First-principles data

Crystal; Space group; Case; Method; Remark; Result
Σ57 (445)[1-10] symmetric tilt grain boundary in CsCl-type IrAl; -; -; GGA-PBEsol; not checked against measurements; γGB 1.617 J m-2
Y on the Hf sublattice at the 180° domain boundary on (110) in polar orthorhombic HfO2 (Pca2_1, No. 29); -; with the tetragonal pattern reversed and the polar layers in register, charge -1, defect at (0, 0, 0) of the non-polar parent's cell, one defect per 73 Å² of wall, wall moving with oxygen crossing the cation plane; PBEsol on r2SCAN+rVV10 geometries; "not checked against measurements; depends on the cell's width"; Eb of the pristine domain wall (same wall area) 0.276 eV
amorphous MoO3 with an OH density of 4.1 nm⁻², as a model of native Mo oxide; -; reaction Mo(NtBu)2(NMe2)2 → Mo(NtBu)2(NMe2)* + NMe2* (Mo(NtBu)2(NMe2)2 = bis(tert-butylimido)bis(dimethylamido)molybdenum), A = 1.46 nm² per cell; r2SCAN+rVV10; "not checked against measurements; one patch of a glass that a learned potential made"; adsorbed-product state energy with respect to the isolated reactants -1.79 eV
amorphous InGaZnO4 quenched at 3 K/ps; -; "Zn atom (bonded to 4 O; 3.18 Å from the defect) at an O vacancy (charge +2; the missing O was bonded to 2 In and 1 Ga; nearest metals In at 2.5 Å, In at 2.6 Å, Ga at 2.6 Å, Ga at 3.2 Å and Zn at 3.2 Å)"; r²SCAN; "not checked against measurements; a learned potential made the glass; without the cell's charged background, about 0.2 eV higher per unit of positive charge; with the core hole its sign may differ"; "initial-state ΔBE(Zn 1s) vs. the Zn mean in the defect-free film 0.36 eV; initial-state contribution to the Zn 1s binding energy shift, referenced to the same atom with no defect present 0.11 eV"
diamond cubic silicon; Fd-3m, no. 227; copper interstitial defect complexed with carbon on a lattice site (Cu_i–C_Si), net spin moment: 0 μB for charge +1, 1 μB for charge 0; r²SCAN; "one charge is never the lowest (negative U); the pair isn't bound at some charges; such values missed their lab check"; "Franck–Condon energy EFC in final charge state +1, from the ground-state geometry of initial charge state 0 0.03 eV; S (q = +1, from the q = 0 geometry) 0.79; ħΩ (charge +1, +1/0 configuration coordinate) 34 meV; Franck–Condon energy EFC in final charge state 0, from the ground-state geometry of initial charge state +1 0.02 eV; S (q = 0, from the q = +1 geometry) 0.73; ħΩ (charge 0, +1/0 configuration coordinate) 31 meV"
(benzene)(1,3-cyclohexadiene)ruthenium adsorbed on bare W(110); -; intact molecule, surface coverage 0.88 nm^-2; rev-vdW-DF2; "the same calculation in r2SCAN+rVV10 missed its lab check; partly dissociated, with a bond stretched by over 18%"; electronic adsorption energy ΔE_ads, exothermic negative -3.29 eV
hydroxylated monoclinic HfO2(001) surface (7.6 bridging OH/nm²); -; "surface O atom (bonded to 3 Hf; 1.7 Å below the surface's top heavy atom; one of 4 alike)"; HSE06 ΔSCF on r2SCAN+rVV10 geometries; its lab check passed, but had no case like this; "O 1s binding energy (referenced to the vacuum level, calibrated to one measured line) 535.21 eV; binding energy offset of the oxygen 1s photoemission peak from the substrate's own peak -0.11 eV"
beryllium-doped HfO2 in the polar Pca2_1 phase, Be on 9.38% of cation sites with compensating V_O on 4.69% of O sites; -; fully relaxed Hf29Be3O61 supercell, one special quasi-random structure; r2SCAN+rVV10; "the polar phase is strongly distorted; a more distorted form of the stress-free polar phase is lower"; "⟨Z*⟩ of Be 2.11 e; ⟨Z*⟩ of Hf 5.10 e; ⟨Z*⟩ of O -2.53 e"
clean Co(0001); -; "surface Co atom (bonded to 9 Co, and to Mo of the adsorbate; 0.1 Å below the adsorbate-free surface's top heavy atom) beside the adsorbed product of the step MoO2Cl* → MoO2* + Cl* (earlier: MoO2Cl2 dissociates at its bond to Cl), coverage 1.19 × 10¹⁴ cm⁻²"; RPBE ΔSCF on r2SCAN+rVV10 geometries; "its lab check passed, but had no case like this; its calibration, in a metal, may not carry over; the product may have lower forms; about the mean of a spin-split line"; binding energy Eb of the cobalt 2p3/2 level with respect to the Fermi energy after calibration to one experimental line 778.40 eV
gas-phase reaction [AlMe2(NH2)]2 → 2 AlMe2(NH2); -; -; PBE0-D3(BJ); not checked against measurements; "Δ_dissH(298 K) 240.0 kJ/mol; reaction entropy at 298 K and 1 bar 205 J/(mol K)"
amorphous In-Zn-O with In:Zn = 1:5; -; "Zn atom (bonded to 4 O; 3.44 Å from the defect) at interstitial H (charge -1; as H on metal; nearest metals Zn at 1.6 Å, Zn at 1.7 Å, Zn at 2.7 Å, Zn at 2.7 Å and Zn at 2.8 Å)"; HSE06 on r2SCAN geometries; "such values missed their lab check; a learned potential made the glass; usually not the lowest form at this charge"; C_Q(⁶⁷Zn) 26.8 MHz
amorphous Al2O3 with 7.2 OH per 100 Å² of surface; -; "reaction MoCl5 → MoCl4* + Cl* at a full inhibitor layer of 1,3-diisopropylimidazol-2-ylidene (bound by IiPr → IiPr*; 0.9 per nm²), 1.11 nm² surface unit cell, gas-phase pressure of 10 Pa"; transition-state theory on r2SCAN+rVV10; "not checked against measurements; from a constrained structure, not a true saddle; one patch of a glass that a learned potential made; the slab has a lower form; with estimated vibrations"; "log10(A / s⁻¹) for the reaction from the adsorbed state at 400 °C 13.2; log10 of the rate constant from the adsorbed state in s⁻¹ at 400 °C 5.3"
amorphous In-Ga-Zn oxide (In:Ga:Zn = 4:2:3); -; "Zn atom (bonded to 3 O; to 4 O without the defect; 2.61 Å from the defect) at an O vacancy (charge +2; the missing O was bonded to 2 In and 2 Zn; nearest metals Zn at 2.3 Å, In at 2.5 Å, Zn at 2.6 Å, In at 3.1 Å and In at 3.3 Å)"; HSE06 on r2SCAN geometries; "such values missed their lab check; a learned potential made the glass"; C_Q(⁶⁷Zn) 55.5 MHz
bare Mo(110); -; ordered monolayer of the phosphonic acid C10H6F17O3P (R-PO(OH)2 → RPO3H* + ½ H2, R = 1H,1H,2H,2H-perfluorodecyl); r2SCAN+rVV10 on rev-vdW-DF2 geometries; this kind of calculation missed its lab check; most favourable monolayer density in terms of energy per molecule (of 2.38, 2.86 and 3.58) 3.58 molecules/nm²
a-SiO2 (4.1 OH/nm²) bearing O-MoO2Br* from O-H* + MoO2Br2 → O-MoO2Br* + HBr; -; reaction MoO2Br* + H2 → MoHO2* + HBr, 1.45 nm² surface unit cell, gas-phase pressure of 10 Pa; transition-state theory on rev-vdW-DF2//r2SCAN+rVV10; "not checked against measurements; no saddle was found; one patch of a glass that a learned potential made; the reference surface relaxed to a lower form; the slab has a lower form"; "log10 of the site-normalized net reaction rate in s⁻¹ at 150 °C, with competing channels neglected -11.0; log10 of the site-normalized net reaction rate in s⁻¹ at 250 °C, with competing channels neglected -8.0; log10 of the site-normalized net reaction rate in s⁻¹ at 350 °C, with competing channels neglected -6.1; log10 of the site-normalized net reaction rate in s⁻¹ at 450 °C, with competing channels neglected -4.7"
clean Ir(111); -; "Cl atom (bonded to Si, and to Ir of the surface; one of 3 alike) of intact adsorbed SiCl4, coverage 0.98 × 10¹⁴ cm⁻²"; r2SCAN ΔSCF on r2SCAN+rVV10 geometries; "not checked against measurements; at best metastable, as a reacted form is lower"; "Cl 2p3/2 core-electron binding energy shift (ΔCEBE) relative to Cl bound to Si in an isolated SiCl4 molecule once the adsorbate-free substrate's work function is added -2.82 eV; ΔBE_initial(Cl 2p3/2) vs. Cl bonded to Si in SiCl4(g), with Φ of the adsorbate-free surface added 0.47 eV; electronic relaxation part of the work-function-corrected chlorine 2p3/2 XPS shift vs. Cl attached to Si in SiCl4 vapour (Φ of the adsorbate-free surface added) -3.29 eV"
monoclinic (P21/c) ZrO2 with Fe on 12.5% of the cation sites and compensating vacancies on 3.12% of the O sites; -; stress-free, one quasi-random Zr28Fe4O62 cell; r2SCAN+rVV10; not checked against measurements; "bulk modulus (Voigt–Reuss–Hill average) 154 GPa; isotropic aggregate shear modulus, (GV + GR)/2 84 GPa"
gas-phase ion-pair formation e⁻ + Ru(allyl)2(CO) → Ru(allyl)2⁻ + CO⁺ + e⁻; -; -; PBE0-D3(BJ)//ωB97X-D3(BJ); not checked against measurements; thermodynamic threshold energy at 0 K 14.92 eV
BN; F-43m; interstitial H, charge 0, spin 1/2, about C3v symmetry, nucleus: N with 4 B at 1.55 to 1.56 Å, 3.66 Å from the atom with the most spin, mean of 3 alike; HSE; -; "¹⁴N principal hyperfine coupling constant (smallest in magnitude) 8.04 MHz; ¹⁴N HFC principal value Aii (second largest in magnitude) 8.06 MHz; largest-magnitude principal value of the ¹⁴N hyperfine tensor 9.45 MHz; core-polarization contribution to the ¹⁴N isotropic hyperfine coupling constant -0.24 MHz"
amorphous In-Ga-Zn-O (In:Ga:Zn = 4:1:1); -; O atom (bonded to 3 In and 1 Ga at 1.86 to 2.44 Å), defect-free, melt-quenched sample 4; r²SCAN; "such values missed their lab check; a learned potential made the glass"; "electric quadrupole coupling constant C_Q of the O-17 nucleus -3.12 MHz; η (EFG) 0.70"
gaseous Sn(dmamp)2; -; name: bis(1-dimethylamino-2-methyl-2-propoxo)tin; binary-encounter-Bethe (BEB) theory on Hartree-Fock orbitals with an ωB97M-V threshold; not checked against measurements; "total ionisation cross section σ_ion for 50 eV electrons 39.0 Å²; total ionisation cross section σ_ion for 70 eV electrons 41.8 Å²; total ionisation cross section σ_ion for 100 eV electrons 41.1 Å²; total ionisation cross section σ_ion for 200 eV electrons 32.9 Å²; total ionisation cross section σ_ion for 500 eV electrons 19.4 Å²; total ionisation cross section σ_ion for 1000 eV electrons 11.8 Å²"
OH adsorbate on a clean TiO2(101) substrate (anatase phase); -; intact molecule, surface coverage 0.86 nm^-2; RPBE-D3//r2SCAN+rVV10; not checked against measurements; electronic adsorption energy ΔE_ads, exothermic negative -0.76 eV
COOH* dissociation into CO* and OH* on the Al/Sc-terminated Al3Sc(111) surface; -; -; rev-vdW-DF2; -; "d(C–O) at the transition state for the bond being cleaved 1.75 angstrom; imaginary frequency of the transition state (magnitude, rigid slab) 256 cm-1; net Bader charge on the adsorbate in the activated complex -0.93 e; ZPE difference between transition state and initial state -0.09 eV"
Pt3Al; P4/mbm, no. 127; after r2SCAN structural relaxation; PBEsol + Boltzmann transport with a constant relaxation time; "the same calculation in r2SCAN missed its lab check on Hall coefficients for a constant mean free path; the mean Hall coefficient's sign depends on the scattering that is assumed"; "low-field Hall coefficient R0 for H ∥ a at T = 295 K 0.984 ×10⁻¹⁰ m³/C; ordinary weak-field Hall coefficient at 295 K with the field along the c axis (negative for electron-like carriers) 3.70 ×10⁻¹⁰ m³/C; ordinary Hall effect (OHE) coefficient averaged over orientations at 295 K (weak field, negative for electrons) 1.89 ×10⁻¹⁰ m³/C"
4H-silicon carbide; P63mc, no. 186; missing silicon atom complexed with a missing carbon atom (VSi–VC), 4H polytype, charge -1, spin 1/2, on the quasi-cubic site of C and the quasi-cubic site of Si, about Cs symmetry, nucleus: Si with 4 C at 1.80 to 1.92 Å, 4.84 Å from the atom with the most spin, mean of 2 alike; PBEsol on HSE06 geometries; a mean over unlike nuclei or directions; local spin population from Voronoi analysis 0.007 electrons
monoclinic gallium oxide; -; substitutional iridium on the gallium site (IrGa), 4i Wyckoff site, 6 O neighbours, mean distance 2.00 Å, chemical potentials set to the elemental phases; HSE; "a hybrid suits this metal reservoir poorly; not checked against measurements"; "energy of defect formation with the Fermi level at the gap centre 3.28 eV; lowest-formation-energy charge state at midgap 1 e; energy of formation for net charge +2 with the electron chemical potential at the VBM 0.11 eV; energy of formation for net charge +1 with the electron chemical potential at the VBM 1.17 eV; energy of formation for net charge 0 with the electron chemical potential at the VBM 3.49 eV"
isolated S⁰–Ga⁰ atom pair; -; lowest electronic state found, positive when Ga carries the partial positive charge; scalar-relativistic r2SCAN; -; "dipole moment with the atoms 0.2 Å apart 0.16 D; dipole moment with the atoms 0.25 Å apart -0.19 D; dipole moment with the atoms 0.3 Å apart -5.08 D; dipole moment with the atoms 0.35 Å apart -1.06 D; dipole moment with the atoms 0.4 Å apart -2.81 D; dipole moment with the atoms 0.45 Å apart -1.61 D"
reaction 3 Rh(CH2CHCH2)3(g) + 2 Si2H6(g) → Rh3Si4(s) + 9 CH3CHCH2(g) + 3/2 H2(g); -; -; CCSD(T) with measured sublimation enthalpies and rev-vdW-DF2's formation energy of the solid; -; heat of reaction at 298 K (ΔH) -12.19 eV
the reaction Si3H8* + Cl* → SiH3SiH2SiH2* + HCl* on Si-terminated C54-TiSi2(111) precovered with 10.3 Cl per nm²; -; 1.36 nm² cell; rev-vdW-DF2; "not checked against measurements; the surface itself rearranges; the layer rearranges into a lower form than its reference; an adsorbed state may be short-lived; it may split as it lands; the layer has a lower arrangement that the search missed; may include a further rebuilding of the surface"; ΔrE for separately adsorbed species 0.89 eV
AlCl on Rh(211); -; in-plane cell area 1.07 nm²; rev-vdW-DF2; at best metastable in rev-vdW-DF2; "WF at 5.6 per nm² 5.58 eV; average Bader charge per adsorbate at a coverage of 5.6 nm⁻² 1.15 e; WF at 14.1 per nm² 5.52 eV; average Bader charge per adsorbate at a coverage of 14.1 nm⁻² 1.15 e"
one Sr atom on free-standing graphene with a six-atom hole (one ring) whose 6 rim atoms are replaced by O; -; where it lands; r2SCAN+rVV10; the spin state depends on the k-mesh; "Hirshfeld spin moment of Sr 0.45 μB; total magnetic moment 0.79 μB"
gas-phase dissociative ionization e⁻ + AlMe(OSiMe3) → AlMe⁺ + OSiMe3 + 2 e⁻; -; -; r2SCAN-D4//ωB97X-D3(BJ); not checked against measurements; thermodynamic threshold energy at 0 K 11.91 eV